Crystal  Case  Functional  Remark  Stable charge with the Fermi level at the VBM of In0.5Ga0.5As [e]  Stable charge with the Fermi level at the CBM of In0.5Ga0.5As [e]
Ga dangling bond (backed by two As and one O) with added O near the interface of Al2O3 on cation-terminated In0.5Ga0.5As(001)  In0.5Ga0.5As side, 0.4 Å from interface 1, i.e. the upper (001) face of In0.5Ga0.5As with cation termination meeting Al2O3  HISS  one site in one model; shallow levels aren't counted; a lower structure may be missing; the passivant also bonds to other atoms; includes a wider rearrangement of the stack  1  -1